When In1 Pb1 Se1 [R-3m] is calculated with DFT (LDA) (remark: doubtful: it relaxed to a cell whose proportions differ from the given one's by over 8%), the density of states within about 0.2 eV of the Fermi level is 0.183 states/eV per atom.
We ran LAK on Li4Cu2GeSb [P-4m2] (+3.6% biaxial strain in the (100) plane) and found that its density of states within about 0.2 eV of the Fermi level is 0.204 states/eV per atom.
When Re1 S2 Se2 W1 [P-6m2] ((0001)-plane biaxial strain: +2.25%) is calculated with r²SCAN+D3(BJ), the density of states within about 0.2 eV of the Fermi level is 0.619 states/eV per atom, the energy relative to the unstrained cell is 9.061 meV/atom and the mean in-plane stress, positive in tension is 2.788 GPa.
When TiTaTe4 [P-3m1] is calculated with DFT (PBE), the density of states within about 0.2 eV of the Fermi level is 0.593 states/eV per atom.
When Mn3PtCu2Sb3 [P3m1] is calculated with DFT (PBEsol), the density of states within about 0.2 eV of the Fermi level is 0.396 states/eV per atom, the spin polarisation near the Fermi level is -12.26 % and the largest spin moment on one atom is 3.912 μB.
When Au1 Co2 Ge4 Pd1 [Pm] is calculated with DFT (r2SCAN), the density of states within about 0.2 eV of the Fermi level is 0.409 states/eV per atom.
When As1 Ta1 [Fm-3m] is calculated with optB88-vdW, the density of states within about 0.2 eV of the Fermi level is 0.845 states/eV per atom, the shear modulus (Hill average) is 46.69 GPa, the Young's modulus (Hill average) is 127.0 GPa, the energy relative to the I41md structure is 534.7 meV/atom and the Poisson's ratio (Hill average) is 0.360.
When MnP-type NiSi [Pnma] ((001)-plane biaxial strain: -1.2%) is calculated with DFT (PBEsol), the density of states within about 0.2 eV of the Fermi level is 0.275 states/eV per atom, the energy relative to the unstrained cell is 3.453 meV/atom and the mean in-plane stress, positive in tension is -3.733 GPa.
When Hf2 N4 Nb1 Zr1 [Cmmm] (uniaxially strained by +2.4% along [010]) is calculated with DFT (PBE), the density of states within about 0.2 eV of the Fermi level is 0.369 states/eV per atom, the energy relative to the unstrained cell is 10.22 meV/atom and the uniaxial stress, positive in tension is 11.50 GPa.
When Co2 In1 Sb1 [C2/m] ((100)-plane biaxial strain: -3%) is calculated with DFT (PBEsol), the density of states within about 0.2 eV of the Fermi level is 0.866 states/eV per atom, the energy relative to the unstrained cell is 23.10 meV/atom and the mean in-plane stress, positive in tension is -7.637 GPa.
We ran WC on WVO4 [Cmmm] (-2.4% uniaxial strain along [100]) and found that its density of states within about 0.2 eV of the Fermi level is 0.517 states/eV per atom, its spin polarisation near the Fermi level is 49.12 %, its largest spin moment on one atom is 1.530 μB, its energy relative to the unstrained cell is 10.30 meV/atom and its uniaxial stress, positive in tension is -12.73 GPa.
When Al1 Mg1 Mo4 [C2/m] ((001)-plane biaxial strain: +2.4%) is calculated with PBE+SOC, the density of states within about 0.2 eV of the Fermi level is 0.771 states/eV per atom.